Formula; Case; Functional; Remark; ¹⁷O C_Q [MHz]
amorphous In-Ga-Zn-O (In:Ga:Zn = 1:4:1); "O atom (bonded to 1 In, 2 Ga and 1 Zn; 3.99 Å from the defect) at interstitial H (charge -1; as H on metal; nearest metals Ga at 1.7 Å, Zn at 1.9 Å, Zn at 2.6 Å, Ga at 3.1 Å and Ga at 3.3 Å)"; HSE06 on r²SCAN geometries; "such values missed their lab check; a learned potential made the glass; usually not the lowest form at this charge"; 2.50
a-Ga-Zn-O (cation ratio Ga:Zn = 1:1); O atom (bonded to 2 Ga and 1 Zn at 1.83 to 1.97 Å), defect-free, melt-quenched sample 5; LAK on r²SCAN geometries; "such values missed their lab check; a learned potential made the glass"; 4.88
a-Ga-Zn-O (cation ratio Ga:Zn = 2:1); "O atom (bonded to 3 Ga; 2.98 Å from the defect) at interstitial H (charge -1; as H on metal; nearest metals Ga at 1.6 Å, Ga at 3.3 Å, Ga at 3.4 Å, Ga at 3.5 Å and Ga at 3.5 Å)"; HSE06 on r²SCAN geometries; "such values missed their lab check; a learned potential made the glass; usually not the lowest form at this charge"; 5.19
amorphous Ga-Zn oxide (Ga:Zn = 5:1); O atom (bonded to 3 Ga at 1.86 to 1.99 Å), defect-free, quenched sample 6; LAK on r²SCAN geometries; "such values missed their lab check; a learned potential made the glass"; 5.79